r²SCAN (VASP) gives a substitutional oxygen atom occupying the germanium site at the (0001) stacking fault of type I3 (T2) in Ge in P6₃/mmc, No. 194 (q = 0) (remark: not checked against measurements) an E_seg at the site nearest the fault plane, negative for binding of 0.081 eV, an E_seg at the most stable site near the fault, negative for binding of 0.057 eV and a change in fault energy per 1% of sites, estimated for a dilute random solid solution of 8.4 mJ/m².

r²SCAN predicts that Ru in Fm3̄m, No. 225 (under uniaxial tension along [110], all other stress components relaxed) (remark: past the first instability in r2SCAN) has a volumetric strain at a tensile strain of 5% of 2.6 %, a volumetric strain at a tensile strain of 7.5% of 3.9 %, a volumetric strain at a tensile strain of 10% of 5.1 %, a volumetric strain at a tensile strain of 12.5% of 6.3 %, a volumetric strain at a tensile strain of 15% of 7.1 % and a volumetric strain at a tensile strain of 17.5% of 7.6 %.

HSE06 on r²SCAN geometries gives an O atom (neighbours Ga at 1.84 Å (which has 5 O), Ga at 1.90 Å (3 O), Ga at 2.04 Å (5 O); 3.22 Å from the defect) at an O vacancy holding one H (charge 0; as H on metal; the missing O was bonded to 3 Ga; nearest metals Ga at 1.9 Å, Ga at 2.1 Å, Ga at 2.3 Å, Ga at 3.1 Å and Ga at 3.1 Å) in amorphous Ga2O3 (remark: not checked against measurements; a learned potential made the glass; this form is never the stable one in HSE06) an A_iso(¹⁷O) of -143 MHz, a ¹⁷O HFC tensor principal value of least magnitude of -130 MHz, an intermediate-magnitude principal component of the oxygen-17 hyperfine interaction of -130 MHz and a largest-magnitude principal component of the oxygen-17 hyperfine interaction of -170 MHz.

LDA gives perovskite BaZrO3 with 1 Ga for Zr and 1 F for O in 8 formula units (lowest arrangement found, stress-free, space group P1, pseudocubic axes a ≤ b ≤ c) (remark: the same calculation in r2SCAN+rVV10 missed its lab check; functionals disagree on whether it's polar; the cell is polar, so this may be a frozen ferroelectric's response; its symmetry isn't settled) a soft-mode frequency along the a axis of 118 cm-1, an ω_soft (E ∥ b) of 118 cm-1, a soft-mode frequency ωs in the c direction of 111 cm-1, a soft-mode dielectric strength normalised to the sum over all polar phonons (E ∥ a) of 0.14, a soft-mode fraction of the ionic dielectric tensor component ε_ion,bb of 0.17 and a soft-mode fraction of the ionic dielectric constant along c of 0.25.

r²SCAN on r²SCAN+rVV10 geometries gives a C atom (bonded to 2 C and 2 Co) of intact adsorbed dicobalt hexacarbonyl tert-butylacetylene on HfO₂(1̄11) (monoclinic, fluorinated, F coverage 18.3 nm⁻²) (θ = 0.76 nm⁻²) (remark: the surface is metastable, as it has a lower form; a bond of the surface opens; less sure, as electrons probably drifted into a level that the hole pulls down) a Bader atomic charge q(C) in the core-hole final state, hole charge counted of -1.16 e and a screening electrons gained by the adsorbate with the core hole (Bader count, which overstates charge transfer) of 0.05.

HSE06-D3//r²SCAN+rVV10 gives SiH₂Cl₂ on the (0001) face of β-Si₃N₄ carrying 6.0 Si–H and 6.0 NH per square nanometre (adsorbed without dissociation, 0.67/nm²) (remark: not checked against measurements) a ΔE_ads (negative means binding) of -0.54 eV.

DD-r²SCAN predicts that the Ga_As–C_As pair in zincblende GaAs (ground-state structure at each charge state q) (remark: the spin is unsure) has a ΔV_rel (q = -1, EF = EV) of -19.4 Å³, a relaxation volume for q = -1, EF at the CBM of -37.6 Å³, a (dE_f/dε_∥)_min over orientations, (001) biaxial strain, tension positive, q = -1, EF = E_VBM of 56 meV/%, a (dE_f/dε_∥)_max over orientations, (001) biaxial strain, tension positive, q = -1, EF = E_VBM of 128 meV/%, a strain sensitivity of the defect formation energy under [110] uniaxial tensile stress, signed minimum over orientations (q = -1, Fermi level at VBM) of 27 meV/% and an upper limit over orientations of the formation energy vs. tensile strain slope, uniaxial stress along [110], charge -1, Fermi energy at the valence band edge of 99 meV/%.

r²SCAN with HSE06 band edges gives Cuᵢ in Zn₄SeS₃ in P4̄3m, No. 215 (chemically ordered alloy) (remark: a lower state may be missing; less sure for a partly filled d or f shell; a charge may not be stable; the host's gap may be too narrow) a transition level (+/−) above Ev of 2.98 eV and a transition level (+/−) below Ec of 0.05 eV.

r²SCAN on HSE06 geometries gives Hg_Ti in tetragonal SrTiO₃ in I4/mcm, No. 140 (charge -1, spin 1/2, about C1 symmetry, nucleus: O with 1 Ti at 1.91 Å, 1 Hg at 2.09 Å and 4 Sr at 2.56 to 3.04 Å, 2.09 Å from the atom with the most spin, mean of 2 alike) (remark: this charge is never the stable one; some of the distortion may be the host's own; in a test radical the isotropic part was over 25% off the all-electron value) a ¹⁷O hyperfine coupling (Axx + Ayy + Azz)/3 of -56.8 MHz and an axial component of the ¹⁷O hyperfine tensor, (A∥ − A_iso)/2 of -26.9 MHz.

ωB97X-D3(BJ) predicts that the transition state of the gas-phase reaction MoH2Cp2 + Si(CH3)(OSiH3)3 → MoH2(CH3)Cp + Si(OSiH3)3(cyclo[CHCHCHCHCH]) (singlet path, step 2 of 2; second reactant: a molecular model of a methyl; surface modeled: a low-k organosilicate) has an absolute value of the imaginary frequency of 64 cm-1, a d(Mo–Si) of the additional bond between the reactants of 2.85 Å, a Mo-Si Mayer bond order (extra bond between the reactants) of 0.37, a d(H–Si) of the additional bond between the reactants of 1.98 Å, a H-Si Mayer bond order (extra bond between the reactants) of 0.22 and a Hirshfeld partial charge summed over the first reactant's atoms of 0.30 e.

PBE0-D3(BJ)/SMD//B3LYP-D4 predicts that the aqueous cleavage of the Si-O bond of Si((CH2)3NH2)(OH)2-OSiH3 (a cluster model of a low-k film or a silane's monolayer) by acid hydrolysis with H3O⁺ (3 added explicit waters, c(etchant) = 1 mol/L, along the associative path) (remark: this method missed its lab check; a structure keeps a stray imaginary mode) has a Gibbs energy of activation Δ‡G for TS1 measured from the isolated reactants (formation of the Si-O bond, 25 °C) of 28.7 kJ mol⁻¹.

r²SCAN+rVV10 predicts that the reaction Si-O + H2 → Si-H + H-O of one molecule with one Si-O bond in Zn₂SiO₄ (amorphous) (single reaction site chosen for low E_product, 1.65 Å bond, first shell of attacked Si: 4 O, of leaving O: 1 Si and 2 Zn, θ at O = 91° and 111° relative to the bond) (remark: a learned potential made the glass) has a change in zero-point energy on forming the prereaction complex from the gas-phase molecule and the empty glass of 0.13 eV.